DFT results

Compound	System	Functional	Remark	Result
bare non-crystalline InGaZnO4	C atom (bonded to 2 C and N) of intact adsorbed aniline, adsorption density 0.86 nm⁻²	PBEsol ΔSCF on r2SCAN+rVV10 geometries	its lab check passed, but had no case like this; one small patch, and a learned potential made the glass	C 1s core-electron binding energy (CEBE) from the adsorbate-free substrate's vacuum level on a scale anchored to one measured line 292.04 eV
(2×2)-O_hcp/Ru(0001) at θ_O = 0.25	C atom (in C4F5; bonded to 2 F and C, and to Ru of the surface) of reacted hexafluorobutadiene (split into F (on Ru) and C4F5 (on O and Ru)), adsorption density 0.99 nm⁻²	RPBE ΔSCF on r2SCAN+rVV10 geometries	its lab check passed, but had no case like this; other products may be lower	C 1s BE (vs. EF, one-point calibration to experiment) 287.06 eV
bare Cu(111)	C atom (bonded to 2 O and C) of intact adsorbed CF3COOH, coverage 1.14 per nm²	RPBE ΔSCF on r2SCAN+rVV10 geometries	its lab check passed, but had no case like this	C 1s BE (vs. EF, one-point calibration to experiment) 287.57 eV
clean RuAl(110) slab	C atom (bonded to O and Ru, and to 2 Ru and Al of the surface; one of 3 alike) of intact adsorbed tricarbonyl(2,3-dimethylbutadiene)ruthenium, adsorption density 1.00 nm⁻²	PBEsol ΔSCF on r2SCAN+rVV10 geometries	its lab check passed, but had no case like this; at best metastable, as a reacted form is lower	C 1s BE (vs. EF, one-point calibration to experiment) 285.58 eV
adsorbate-free W(110)	C atom (bonded to H and 2 C, and to 2 W of the surface) of intact adsorbed Ru(EtCp)2, adsorption density 0.88 nm⁻²	r2SCAN ΔSCF on r2SCAN+rVV10 geometries	its lab check passed, but had no case like this; partly dissociated, with a bond stretched by over 18%	C 1s BE (vs. EF, one-point calibration to experiment) 284.76 eV
gaseous ethanethiol (EtSH)	C atom (bonded to 2 H, C and S), isolated molecule	r2SCAN ΔSCF on r2SCAN+rVV10 geometries	-	C 1s ionization potential (IP, relative to vacuum, aligned to one experimental line) 291.54 eV; C 1s core-level shift with respect to C bound to 4 H atoms in gaseous CH4 0.70 eV; initial-state contribution to the C 1s core-level shift relative to C bonded to 4 H in gas-phase CH4 1.58 eV; core-hole screening part of the C 1s CLS relative to C coordinated to 4 H in an isolated CH4 molecule -0.88 eV
dehydrated amorphous SiO2 with strained, exposed Si sites and 1.4 free OH/nm²	C atom (in C5H5; bonded to H and 2 C; one of 4 alike) of reacted MgCp2 (split into C5H5Mg (on O) and C5H5 (on Si)), adsorption density 0.69 nm⁻²	PBEsol ΔSCF on r2SCAN+rVV10 geometries	its lab check passed, but had no case like this; one small patch, and a learned potential made the glass; the surface is metastable, as it has a lower form; other products may be lower	C 1s core-electron binding energy (CEBE) from the adsorbate-free substrate's vacuum level on a scale anchored to one measured line 290.12 eV
adsorbate-free Mo(110)	C atom (bonded to 2 H and 2 C; C-C 1.52 Å) of intact adsorbed BuNH2, adsorption density 0.89 nm⁻²	r2SCAN ΔSCF on r2SCAN+rVV10 geometries	its lab check passed, but had no case like this; the hole is probably overscreened in this small cell	C 1s BE (vs. EF, one-point calibration to experiment) 285.19 eV